First-principles data

- polar dissociation of an isolated POCl molecule to PO⁺ and Cl⁻ by electron impact: r²SCAN-D4//ωB97X-D3(BJ) (remark: not checked against measurements) minimum energy thermochemically required for the reaction at 0 K 8.88 eV
- the aqueous equilibrium [Fe(NH3)3(H2O)3]²⁺ + NH3 ⇌ [Fe(NH3)4(H2O)2]²⁺ + H2O: r²SCAN-D4/SMD//B3LYP-D4 with no outer waters (remark: the same calculation in ωB97M-V/SMD missed its lab check; the method's mean absolute error on like measurements is 8.8 log units; a species may have a lower form) log stability constant (log₁₀ K) at 25 °C 3.1
- dissociative attachment process e + SiH2Cl2 → Cl⁻ + SiH2Cl in the gas phase: B2GP-PLYP-D3(BJ)//ωB97X-D3(BJ) (remark: not checked against measurements) minimum energy thermochemically required for the reaction at 0 K 1.14 eV
- bis(N,N'-diisopropylacetamidinato)cobalt adsorbed on α-cristobalite SiO2(101) with 4.9 single silanols per nm², coverage 0.61 × 10¹⁴ cm⁻², molecular state: ωB97M-V//r²SCAN+rVV10 (remark: the same calculation in r2SCAN+rVV10 missed its lab check) electronic adsorption energy ΔE_ads, exothermic negative -1.25 eV